Calculated properties

Formula; Space group; Case; Functional; Remark; Isotropic part of the ²⁹Si hyperfine tensor [MHz]; Silicon-29 dipolar hyperfine coupling constant (A∥ − A_iso)/2 [MHz]
InGaZnO4 (indium gallium zinc oxide); P2/m; Si(Ga)-V(Zn) associate, Ga and Zn ordered in rows, charge 0, spin 1/2, about C1 symmetry, nucleus: Si with 4 O at 1.62 to 1.68 Å, part of the defect, 5.26 Å from the atom with the most spin; PBEsol on HSE06 geometries; "this charge is never the stable one; the isotropic part lacks core polarization"; 0.12; -0.11
α-quartz silicon(IV) oxide; P3_221; point defect Mg(Si), charge -1, spin 1/2, about C1 symmetry, nucleus: Si with 4 O at 1.60 to 1.62 Å, 3.5 Å from the atom with the most spin; HSE06; "HSE06, which gave the structure, may spread the hole too far; the isotropic part lacks core polarization"; 1.88; -0.37
beta-trisilicon tetranitride; P6_3/m; Ge(Si)-V(Si) associate, charge -1, spin 1/2, about C1 symmetry, nucleus: Si with 4 N at 1.69 to 1.75 Å, 1.69 Å from the atom with the most spin; PBEsol on HSE06 geometries; the isotropic part lacks core polarization; 19.7; -1.09
4H-carborundum; P6_3mc; V(Si)-F(i) associate, 4H polytype, charge -2, spin 1/2, on the quasi-cubic site of Si, about Cs symmetry, nucleus: Si with 4 C at 1.83 to 1.90 Å, 1.83 Å from the atom with the most spin; r2SCAN on HSE06 geometries; the isotropic part lacks core polarization; 31.4; 1.11
zinc-blende SiGe; F-43m; C on Si's site next to a vacancy of Si, an ordered alloy, charge +1, spin 1/2, about Cs symmetry, nucleus: Si with 4 Ge at 2.40 to 2.42 Å, 6.33 Å from the atom with the most spin; DD-PBE0 on HSE06 geometries; "sensitive to the k-mesh; the isotropic part lacks core polarization"; -4.69; -4.03
Si (elemental silicon); -; point defect Si(i), charge +1, spin 1/2, about C3v symmetry, nucleus: Si with 5 Si at 2.35 to 2.52 Å, 2.52 Å from the atom with the most spin, mean of 3 alike; PBEsol on HSE06 geometries; "this charge is never the stable one; the isotropic part lacks core polarization"; -4.88; -0.53
sinoite (disilicon dinitride oxide); -; point defect N(O), charge 0, spin 1/2, about Cs symmetry, nucleus: Si with 1 O at 1.62 Å and 3 N at 1.72 to 1.73 Å, 3.87 Å from the atom with the most spin, mean of 2 alike; r2SCAN on HSE06 geometries; the isotropic part lacks core polarization; 1.72; -0.31
HfSiO4 (hafnium(IV) silicate); I4_1/amd; point defect Si(Hf), charge +1, spin 1/2, about C1 symmetry, nucleus: Si with 4 O at 1.57 to 1.67 Å, 1.67 Å from the atom with the most spin; HSE06; "a lower, rearranged state exists; the isotropic part lacks core polarization"; 28.7; -0.85